Calculated properties

Formula; Symmetry; System; experiment; Theory; Remark; Result
rhombohedral Hf3ZrC2; R-3m, No. 166; -; -; r²SCAN; -; average volume per atom 16.6 Å³ per atom
Rb2V3O8; P4bm; -; -; r²SCAN+U; -; "density ρ 3.38 g/cm^3; energy above the lowest-energy combination of other phases -26 meV atom⁻¹"
V8O; P42/mnm; -; -; Boltzmann equation in the hybrid HSE06; -; "wave-like tunneling fraction of κL at 300 K from the Boltzmann transport equation with HSE06 1.79 %; average phonon linewidth-to-frequency ratio at 300 K from the Boltzmann transport equation with HSE06 0.46 %"
cubic Ca3Tm2Ge3O12; Ia-3d, No. 230; -; -; r²SCAN; -; bulk modulus K 121 GPa
rhombohedral CaNi3(01-12); R-3m, No. 166; -; -; r²SCAN+rVV10; -; E_vac − EF 3.57 eV
orthorhombic Cs6Ni5F16; Cmce, No. 64; -; -; HSE; -; calculated min. direct gap 6.22 eV
triclinic Mn3PaO6; P1, No. 1; -; -; HSE06, on the structure from r²SCAN; -; high-frequency dielectric constant 4.67
cubic La3GdO; Pm-3m, No. 221; -; -; r²SCAN; -; "phonon MFP at 50% of cumulative κL at 300 K from the Boltzmann transport equation with r2SCAN 29.0 nm; fractional four-phonon contribution to the inverse lifetime of heat-carrying phonons at 300 K from Boltzmann transport theory at the r2SCAN level 17.4 %"
Heusler Rh2MnPb; -; -; -; r²SCAN; -; "imaginary part of the interband dielectric function averaged over 800–2500 nm 20.6; mean absorption cross section per unit volume of a small sphere in water at wavelengths from 700 to 1350 nm 6.9 μm² per μm³; mean absorption cross section per unit volume of a small sphere in water at wavelengths from 400 to 700 nm 14.9 μm² per μm³"
monoclinic Mg3Se2S; Cc, No. 9; -; -; r²SCAN; -; formation energy -1.53 eV/atom
tetragonal FeNi4(231); I4/m, No. 87; -; FeNi4 (Fm-3m): work function = 5 eV; r²SCAN; -; E_vac − EF 4.52 eV
hexagonal TmIr3B2; P6/mmm, No. 191; -; -; r²SCAN; -; formation energy -0.77 eV/atom
orthorhombic gadolinium orthochromite; -; -; -; PBEsol, on the structure from r²SCAN, of the electrons alone, at long wavelengths; -; "refractive index n (PBEsol) 2.698; birefringence at the GGA-PBEsol level 0.057"
monoclinic La4Cu3MoO12; P21/m, No. 11; -; -; r²SCAN+U; without scattering by spins; "κL along a at 300 K (BTE, r2SCAN+U) 1.68 W m⁻¹ K⁻¹; r2SCAN+U phonon thermal conductivity in the b direction at 300 K from the Boltzmann transport equation 2.19 W m⁻¹ K⁻¹; κph ∥ c (300 K, BTE, r2SCAN with Hubbard U) 1.70 W m⁻¹ K⁻¹; lattice thermal conductivity along the most conductive direction at 300 K (BTE, r2SCAN+U) 2.19 W m⁻¹ K⁻¹; average lattice thermal conductivity of the isotopically pure crystal at 300 K (BTE, r2SCAN+U) 1.86 W m⁻¹ K⁻¹"
BaSnS3; Pnma; -; -; r²SCAN+rVV10; -; calculated band gap Eg 1.15 eV
ZrSiS; P4/nmm; no spin; ZrSiS (tetragonal, P4/nmm): density = 4.96 g/cm³ (calculated from X-ray cell); r²SCAN; -; "density ρ 4.90 g/cm^3; cohesive energy (E_coh) 5.78 eV/atom; DOS(EF) 0.119 per eV per atom"
Y4GaN3; P63/mmc; -; -; r²SCAN, for the best-conducting or the mean polarisation; above a zero of ε1 at 1.04 eV that is too damped to count; energy of the first plasmon for the polarisation of highest conductivity or averaged over polarisations 13.07 eV
monoclinic LaTa2O6; C2/m, No. 12; -; -; r²SCAN; -; "shear modulus μ 65 GPa; Young's modulus of elasticity 169 GPa"
rhombohedral Dy2GeI2; R-3m, No. 166; -; -; HSE06+D3; -; average volume per atom 30.5 Å³ per atom
orthorhombic TiGeO4; Cmmm, No. 65; temperature: 300, grain: 20; -; Boltzmann equation in PBEsol; -; "isotropic average of κph at T = 300 K from the Peierls-Boltzmann equation at the PBEsol level 16.64 W m⁻¹ K⁻¹; smallest eigenvalue of κ_lat (PBEsol, phonon BTE, T = 300 K) 10.71 W m⁻¹ K⁻¹; ratio of highest to lowest directional lattice thermal conductivity at 300 K from the Boltzmann transport equation with PBEsol 2.30; PBEsol-BTE average phonon linewidth normalized by frequency at 300 K 2.64 %; coherence fraction κC/κL at 300 K (PBEsol, BTE) 3.04 %; orientation-averaged lattice thermal conductivity κ_lat including grain-boundary scattering (d = 20 nm, T = 300 K, PBEsol-BTE) 7.96 W m⁻¹ K⁻¹"
orthorhombic HfSBr; Pmmn, No. 59; -; -; r²SCAN+rVV10, from the optical spectrum; -; plasma frequency of the conduction electrons 4.20 eV
Sr2Pd2Sn; Fdd2; -; -; r²SCAN; -; bulk modulus K 53 GPa
tetragonal ZrTiIr; I4mm, No. 107; -; -; r²SCAN; -; "density ρ 10.60 g/cm^3; energy above the lowest-energy combination of other phases 167 meV atom⁻¹; cohesive energy (E_coh) 6.50 eV/atom; DOS(EF) 0.46 per eV per atom"
orthorhombic NbPtSi(112); Pnma, No. 62; -; -; r²SCAN; -; E_vac − EF 4.72 eV